ScZrGa in I4mm by r2SCAN -> unscreened plasma energy of free electrons 3.69 eV, least unscreened plasma energy over polarisations 2.42 eV, lowest plasmon 14.89 eV, plasmonic quality −ε1/ε2 at 633 nm 0.13, sunlight absorbed by an opaque piece 43 %, daylight through a 10 nm film 22 %
Mg$_4$Au$_2$Ga in R$\bar{3}$m by r2SCAN -> colour CIELAB (L*) 93, colour CIELAB (a*) -1, colour CIELAB (b*) 0.00, colour CIELAB (C*) 1
Gd$_3$Ni$_2$Rh$_2$Si$_4$ in Immm by r2SCAN -> electrons per atom (filled shells, Gd 5d) 2.1, band centre from the Fermi level (filled shells, Gd 5d) -2.63 eV, electrons per atom (filled shells, Gd 4f) 7.1, band centre from the Fermi level (filled shells, Gd 4f) -5.04 eV, electrons per atom (filled shells, Ni 3d) 8.9, band centre from the Fermi level (filled shells, Ni 3d) -1.99 eV
Hf3Zr3AlBi2 in P-62m, no. 189 by r2SCAN -> nearest neighbours (Hf–Al) 2.70 Å, nearest neighbours (Hf–Bi) 2.99 Å, nearest neighbours (Zr–Al) 2.99 Å